Computed values

Calculations on perovskite-type SrTiO3 in which sodium replaces 4 of the strontium atoms and tantalum replaces 4 of the titanium atoms in 8 formula units (one quasirandom arrangement, vanishing stress tensor, sp. gr. P1, pseudocubic directions labeled so that a ≤ b ≤ c) with PBEsol on r2SCAN+rVV10 geometries (remark: not checked against measurements) yield an average Born effective charge of Ti along the a axis of 6.99 e, an average Born effective charge of Ti along the b axis of 6.76 e, a mean Z*cc(Ti) of 6.27 e, an average Born effective charge of Ta along the a axis of 7.99 e, an average Born effective charge of Ta along the b axis of 7.86 e and a mean Z*cc(Ta) of 7.77 e.

With PBEsol on r2SCAN+rVV10 geometries, we obtain for perovskite-type CaTiO3 in which barium replaces 1 of the calcium atoms and hafnium replaces 1 of the titanium atoms in 8 formula units (one quasirandom arrangement, vanishing stress tensor, sp. gr. P1, pseudocubic directions labeled so that a ≤ b ≤ c) (remark: not checked against measurements) an average Born effective charge of Ti along the a axis of 6.56 e, an average Born effective charge of Ti along the b axis of 6.05 e, a mean Z*cc(Ti) of 5.82 e, an average Born effective charge of Hf along the a axis of 6.15 e, an average Born effective charge of Hf along the b axis of 6.25 e and a mean Z*cc(Hf) of 6.15 e.